Crystal; Space group; Case; Method; Remark; Result
wurtzite GaN; P63mc; interstitial O, in its lowest form at each charge; DD-r2SCAN; "the same atoms are lower as another defect; not checked against measurements"; "(+/0) donor level above the valence band 1.39 eV; pressure coefficient of the (+1/0) charge transition level with respect to the valence band edge -11 meV/GPa; pressure derivative of the (+1/0) level depth below the conduction-band minimum 49 meV/GPa"
Nb; Im-3m, No. 229; substitutional Mn on the Nb site at the 1/2⟨111⟩ screw dislocation, Burgers vector 1/2⟨111⟩, line along ⟨111⟩, one defect per 8.5 Å of line; r2SCAN on PBEsol geometries; "this method missed its lab check in other metals; only the best place tried, as it's hardly bound or is repelled"; dislocation binding energy E_b (E_b > 0 means attraction) 0.00 eV